Computed values

tetragonal Sr₂Au₃In₄Bi intermetallic (space group P-4m2)
functional: r2SCAN
field gradient Vzz (Sr): 2.96 ×10²¹ V/m²
field gradient's asymmetry (Sr): 0.59
quadrupole coupling size (Sr): 21.8 MHz
highest NQR line (Sr): 3.53 MHz
field gradient Vzz (Bi): -36.6 ×10²¹ V/m²
field gradient's asymmetry (Bi): 0.00